La2Cr2CSi2 (I4/mmm), Sb_{Si}, with 10% antimony
functional: DFT (PBEsol)
density of states within about 0.4 eV of the Fermi energy: 0.925 states/eV per atom

Ag2CdGeS4 (I-4)
functional: DFT (r2SCAN)
mean atomic volume: 23.1 Å³/atom

NiAlPb (F-43m)
functional: vdW-DF3-opt2
density of states within about 0.4 eV of the Fermi energy: 0.371 states/eV per atom

Cu2Ga6AsP3Te4 (Fmm2)
functional: hybrid DFT (HSE06)
calculated energy band gap: 1.13 eV

Ga13CN (R3m)
functional: r2SCAN+SOC
remark: doubtful: the cell and its end members may not have kept one structure
ΔH_mix relative to Ga13C2 (R-3m) and Ga13N2 (R-3m): -17.32 meV/atom

MgZr2Sn(100) slab (I4/mmm), 6.5 Å thin film
functional: WC
work function φ: 3.31 eV

CuAl7 (Fm-3m)
functional: hybrid DFT (HSE06)
remark: doubtful: the k-mesh, or the interpolation on it, may be too coarse
density of states within about 0.4 eV of the Fermi energy: 0.296 states/eV per atom

Ga6PAs4Sb (Cm), As_{Ga} (q = 0) (site 6 of 6), simulation box of 36 atoms
functional: hybrid DFT (HSE06)
calculated widest DOS gap near the Fermi level EF: 0.820 eV
calculated gap between the highest occupied and lowest unoccupied levels: 0.820 eV

ZrPdAl5 (P4/mmm), Zn_{Al} (11-fold site), sublattice concentration 1/20
functional: hybrid DFT (HSE06)
energy of substitution: -0.05 eV

GaSBr (Pmn21)
functional: r2SCAN+D3(BJ)
mean atomic volume: 25.5 Å³/atom

YAu2In, (110) film, roughly 7 Å in thickness, outermost Au sites occupied by Ag
functional: hybrid DFT (HSE06)
calculated energy band gap: 0.00 eV

VMnFeCo (F-43m), (110) surface, 8.0 Å film
functional: DFT (PBEsol)
remark: doubtful
specific surface energy: 2.92 J m-2

scheelite-type CaMoO4 (I41/a), Ni substituting for Mo, 1 in 4
functional: DFT (r2SCAN)
lattice parameter a: 5.220 angstrom
lattice parameter c: 11.47 angstrom
⟨d⟩ from the doped site to its 4 NNs: 1.736 angstrom
relative change in volume per atom: 0.067 %

La3Pd2Sn4 (C2/m)
functional: DFT (PBEsol)
B0: 76 GPa

Zr3NbO (Pm-3m), C_{O}, sublattice concentration 1/8
functional: DFT (r2SCAN)
lattice parameter a: 4.494 angstrom
⟨d⟩ from the doped site to its 6 NNs: 2.238 angstrom
relative change in volume per atom: 0.509 %

Ca2MgCu3Sn4 (C222), Ni_{Cu} (8-fold site), sublattice concentration 1/9
functional: AM05
density of states within about 0.4 eV of the Fermi energy: 0.379 states/eV per atom